DFT results

r²SCAN gives BaAl2S4 (Cccm) a lattice constant a of 5.918 Å, a lattice constant b of 11.01 Å, a lattice constant c of 11.06 Å, a density of 2.945 g/cm³, a mean distance to the nearest neighbour of 2.395 Å and a mean distance from Ba to its 8 nearest neighbours of 3.287 Å.
GGA-PBEsol predicts that a neutral native carbon interstitial (C_i) in Ti2CGe MAX phase (P6_3/mmc) (relative to the pure elements, supercell of 32 atoms) (remark: doubtful) has a formation energy of 2.76 eV.
MACE-MPA-0 (machine-learned potential) gives the (100) SrCuGa2Al surface (I-4m2) (8.4 Å thick layer) a surface energy of 0.86 J/m2.
MS-B86bl predicts that the (010) CrIr2Rh surface (Ama2) (9.3 Å thick layer) (remark: doubtful: it includes the strain energy of another functional's geometry) has a surface energy of 2.75 J/m2.